crystal & system & functional & remark & Mo Bader charge (ground state) [e] & Bader charge on Mo in the core-hole state, including the charge of the hole [e] \\
\hline
bare Mo(110) surface & surface Mo atom (bonded to 10 Mo, and to 2 C of the adsorbate; 0.2 Å above the adsorbate-free surface's top heavy atom; one of 2 alike) beside intact adsorbed MgCp2, adsorption density 0.89 nm⁻² & r²SCAN on r²SCAN+rVV10 geometries & partly dissociated, with a bond stretched by over 18% & 0.27 & -0.18 \\